Simulation summary

| Formula | Space group | System | Method | Remark | Result | measured |
|---|---|---|---|---|---|---|
| MgCoZr(PO4)3 | R3c | - | r2SCAN+U | - | bulk modulus 114 GPa | - |
| tetragonal ordered GaSb0.5P0.5 | I-42d | - | DFT-r2SCAN | - | calculated E_gap 1.2 eV | - |
| orthorhombic MgGeN2 | - | - | MPB, on r2SCAN+rVV10 with the gap of HSE06 | - | minimum wavelength for anomalous GVD in a waveguide 609 nm | - |
| tetragonal MgBeSe2 | I-42d | - | a thermal average over PBEsol's bands (fitted to HSE06's, with spin-orbit coupling) | - | hole conductivity effective mass (HSE06 bands) 0.885 m0 | - |
| tetragonal Ta4FeGe | P4/nbm | nonmagnetic calculation | DFT-r2SCAN | - | crystallographic density Dx 14.62 g/cm^3; cohesive energy 6.95 eV/atom; DOS at EF 0.877 per eV per atom | - |
| orthorhombic Ag2HgGeSeS3 | Pmn21 | - | DFT-r2SCAN | - | crystallographic density Dx 5.76 g/cm^3; energy relative to competing phases 7 meV/atom; cohesive energy 2.95 eV/atom | - |
| orthorhombic Li4TiO4 | Cmcm | - | r2SCAN, quasi-harmonic to first order | - | r²SCAN orientation-averaged coefficient of linear thermal expansion at room temperature 15.1 ×10⁻⁶ K⁻¹; mean linear CTE (300–1000 K, r2SCAN) 18.9 ×10⁻⁶ K⁻¹; Grüneisen γ (300 K, r²SCAN) 1.23; r2SCAN thermal pressure coefficient at room temperature 3.66 MPa/K | - |
| triclinic BiTiNbO6 | P1 | - | G0W0@r2SCAN, with spin-orbit coupling where it matters, averaged at 300 K, over all directions | - | average electron effective mass me* from G0W0 1.274 m0 | - |
| tetragonal ordered Cd0.2Zn0.8Se (100) surface | I-4 | - | DFT-r2SCAN | - | surface energy σ 0.5 J/m2 | - |
| trigonal SrMg2N2 | P-3m1 | temperature: 300 | DFT-r2SCAN | - | κph ∥ c (300 K, BTE, r2SCAN) 7.99 W m-1 K-1 | - |
| trigonal LaFeTeO6 | P-31c | - | DFT-r2SCAN | without scattering by spins | lattice thermal conductivity along the a axis at room temperature from the Boltzmann transport equation with r2SCAN 5.80 W m-1 K-1; r2SCAN lattice thermal conductivity κL in the b direction at room temperature from the phonon Boltzmann equation 5.80 W m-1 K-1; κph ∥ c (300 K, BTE, r2SCAN) 4.90 W m-1 K-1; average lattice thermal conductivity κL at room temperature without isotope scattering (Boltzmann transport equation, r2SCAN) 5.52 W m-1 K-1; lattice contribution to the thermal conductivity at room temperature, maximized over direction (Boltzmann equation, r2SCAN functional) 5.80 W m-1 K-1 | - |
| Bi4Te2S | R-3m | - | DFT (LDA) | - | crystallographic density Dx 8.69 g/cm^3; energy relative to competing phases 0 meV/atom; DOS at EF 0.02 per eV per atom | density 8.3 g/cm³ (joseite B, natural mineral) |